Computed values

r2SCAN+rVV10 gives C15H16FeO2 (space group P2_1) a ⟨q_Bader⟩(Fe) of 0.83 e, a ⟨q_Bader⟩(H) of 0.07 e, a ⟨q_Bader⟩(C) of 0.03 e and a ⟨q_Bader⟩(O) of -1.19 e.
r2SCAN+rVV10 shifted to the HSE06 gap predicts that RbNaLiSb (space group R3m) has a n_∞ of 2.57, a high-frequency relative permittivity of 6.62, a real part of the complex refractive index at 589 nm of 3.18, a long-wavelength Δn of 0.039, a birefringence (λ = 589 nm) of 0.397 and a direct absorption onset at α = 1 μm⁻¹ of 0.76 eV.
r2SCAN predicts that Ag2SbAsSe4 (space group Imma) has a solar absorptivity of the opaque material of 41 %, a daylight transmittance of a 10 nm film of 8 %, a hyperbolic window width of 0.00 eV and an average interband ε₂ between 800 and 2500 nm of 10.
r2SCAN predicts that Y3IrSi2 (space group Pnma) has a ⟨q_Bader⟩(Y) of 1.61 e, a ⟨q_Bader⟩(Ir) of -2.13 e and a ⟨q_Bader⟩(Si) of -1.35 e.